{"compound": "trigonal CV2", "space_group": "No. 164", "system": "phosphorus-on-carbon substitution, site fraction 1/9", "method": "LDA", "remark": "doubtful: it includes the strain energy of another functional's geometry", "ΔE_sub [eV]": 1.7}
{"compound": "trigonal HfP3Y2", "space_group": "No. 164", "method": "MS-B86bl", "D(E) averaged from about 0.4 eV below to about 0.4 eV above EF [states/eV per atom]": 0.234}
{"compound": "columbite O2Ti", "system": "copper-on-titanium substitution, 6.25% Cu-doped", "method": "r2SCAN", "total spin moment per cell [μ_B]": 1, "max. atomic spin moment ms [μ_B]": 0.529}
{"compound": "wurtzite MgTe", "space_group": "No. 186", "system": "cobalt-on-magnesium substitution, site fraction 1/24", "method": "PBEsol+U+SOC", "total spin moment per cell [μ_B]": 2.988, "max. atomic spin moment ms [μ_B]": 2.503, "largest magnitude of the atomic orbital moment μL [μ_B]": 0.196}
{"compound": "triclinic Ru7SSi8", "space_group": "No. 1", "system": "small pair separation", "method": "HSE06", "remark": "doubtful: it includes the strain energy of another functional's geometry", "defect–defect interaction energy (negative if attractive) [eV]": -1.476}
{"compound": "(001) orthorhombic Si6V2W surface", "space_group": "No. 21", "system": "slab thickness = 19.1 Å", "method": "optB86b-vdW", "calculated bandgap [eV]": 0.0}
{"compound": "InGaPAs", "space_group": "Pmm2", "system": "(010) surface, 18.3 Å film", "method": "HSE06", "calculated lowest direct bandgap [eV]": 1.361}
{"compound": "K2MnI5", "space_group": "I4mm", "system": "(100) surface, 4.2 Å film", "method": "HSE06", "surface formation energy [J/m^2]": 0.1}
{"compound": "orthorhombic Al4Co2CuNi", "space_group": "No. 38", "system": "neutral nitrogen interstitial, 32-atom cell, chemical potentials of the pure elements", "method": "HSE06", "remark": "doubtful: it includes the strain energy of another functional's geometry", "ΔEf [eV]": 1.6}
{"compound": "trigonal FMnSe", "space_group": "No. 156", "system": "2D slab, 2 layers thick", "method": "r2SCAN+rVV10", "mean distance to the closest neighbouring atom [Å]": 2.277, "separation of the outermost nuclei along the surface normal [Å]": 7.888, "average spacing between neighboring layers [Å]": 5.351}
{"compound": "triclinic Ir7SbSi10", "space_group": "No. 1", "system": "long dopant–dopant distance", "method": "PET-OMAD-S (machine-learned potential)", "remark": "doubtful: the cells may differ in a second way, such as a distortion that only some of them made, so their differences needn't come from the stated change", "defect–defect interaction energy (negative if attractive) [eV]": 0.540}
{"compound": "monoclinic Ga2PdSiSr", "space_group": "No. 5", "method": "HISS", "D(E) averaged from about 0.4 eV below to about 0.4 eV above EF [states/eV per atom]": 0.244}
{"compound": "AlB2-type B2Hf", "space_group": "No. 191", "system": "chromium-on-hafnium substitution, site fraction 1/8", "method": "SCAN", "remark": "doubtful", "D(E) averaged from about 0.4 eV below to about 0.4 eV above EF [states/eV per atom]": 0.204, "total spin moment per cell [μ_B]": 0.001, "max. atomic spin moment ms [μ_B]": 0.001}
{"compound": "(100) tetragonal GaNi2Pt surface", "space_group": "No. 119", "system": "slab thickness = 7.5 Å", "method": "HSE06", "work function φ [eV]": 4.8}
{"compound": "cubic LaRhSi", "space_group": "No. 198", "method": "vdW-DF2", "D(E) averaged from about 0.4 eV below to about 0.4 eV above EF [states/eV per atom]": 0.480}
{"compound": "BaPdAs", "space_group": "P-6m2", "method": "PET-MAD-S 1.6 (machine-learned potential)", "atomic volume [A^3/atom]": 26}
{"compound": "orthorhombic BaHfS3", "space_group": "No. 65", "system": "vanadium-on-hafnium substitution, site fraction 1/6", "method": "PBE0", "calculated largest spacing between adjacent energy levels near the Fermi level [eV]": 1.706, "calculated ε(lowest unoccupied) − ε(highest occupied) [eV]": 1.706, "total spin moment per cell [μ_B]": 1, "max. atomic spin moment ms [μ_B]": 1.050}
{"compound": "monoclinic CrITe2", "space_group": "No. 12", "method": "r2SCAN+rVV10", "remark": "doubtful: it includes the strain energy of another functional's geometry", "heat of formation [eV atom⁻¹]": -0.5}
{"compound": "rhombohedral Ca4In3Mg", "space_group": "No. 166", "system": "mercury-on-indium substitution (14-fold site), site fraction 1/12", "method": "PET-OMat-S (machine-learned potential)", "ΔE_sub [eV]": -0.1}
{"compound": "Hf4C2SbAs", "space_group": "P-6m2", "system": "Ti substituting for Hf (site 1 of 2), 1 in 16", "method": "HSE06", "ΔE_sub [eV]": 0.3}
{"compound": "(100) orthorhombic CaO3V surface", "space_group": "No. 62", "system": "slab thickness = 8.0 Å", "method": "r2SCAN", "mean distance to the closest neighbouring atom [Å]": 1.926, "extent of the slab's atomic coordinates along the surface normal [Å]": 7.367, "minimum nearest-neighbour distance [Å]": 1.700}
{"compound": "cubic IK2LaO6", "space_group": "No. 225", "system": "nitrogen-on-oxygen substitution, 4.17% N-doped", "method": "r2SCAN0", "total spin moment per cell [μ_B]": 1, "max. atomic spin moment ms [μ_B]": 0.594}
{"compound": "orthorhombic HfMo2N2Ti", "space_group": "No. 74", "method": "HSE06", "atomic volume [A^3/atom]": 12}
{"compound": "Cd2HgZn5S8", "space_group": "P1", "system": "neutral Zn vacancy (site 4 of 5), 32-atom cell, from the pure elements", "method": "rVV10", "remark": "doubtful: it includes the strain energy of another functional's geometry", "ΔEf [eV]": 3.8}
{"compound": "La2Pd3AuAs4", "space_group": "P-4m2", "system": "neutral O interstitial, 30-atom cell, from the pure elements", "method": "AM05", "remark": "doubtful: it includes the strain energy of another functional's geometry", "ΔEf [eV]": -1.8}
{"compound": "Sr2PtZn3Ga4", "space_group": "P-4m2", "system": "neutral Pt-on-Zn antisite (5-fold site), 30-atom cell, from the pure elements", "method": "PBEsol", "remark": "doubtful", "ΔEf [eV]": -1.4}
{"compound": "tetragonal Mg5Ni", "space_group": "No. 123", "method": "PBEsol", "bulk elastic modulus [GPa]": 47}
{"compound": "hexagonal CuPd2Pt6", "space_group": "No. 187", "system": "iridium-on-platinum substitution (next to 3 Pd and 9 Pt), 4.17% Ir-doped", "method": "r2SCAN+D3(BJ)+SOC", "remark": "doubtful", "D(E) averaged from about 0.4 eV below to about 0.4 eV above EF [states/eV per atom]": 1.171}
{"compound": "tetragonal Au3Sb2Sn", "space_group": "No. 139", "system": "neutral vacant gold site (next to 5 Sb and 1 Sn), 30-atom cell, chemical potentials of the pure elements", "method": "PBEsol", "ΔEf [eV]": 0.4}
{"compound": "PdAgZnIn", "space_group": "F-43m", "method": "r2SCAN", "lattice constant a [Å]": 6.435, "ρ [g/cm^3]": 9.835, "mean distance to the closest neighbouring atom [Å]": 2.786, "minimum nearest-neighbour distance [Å]": 2.786}
{"compound": "orthorhombic InMg5", "space_group": "No. 38", "method": "HSE06", "D(E) averaged from about 0.2 eV below to about 0.2 eV above EF [states/eV per atom]": 0.379}
{"compound": "VTi3C3N", "space_group": "R3m", "system": "neutral C vacancy (site 1 of 3), 32-atom cell", "method": "r2SCAN", "average outward displacement of the defect's nearest neighbors [Å]": 0.068, "largest displacement of a host atom [Å]": 0.070}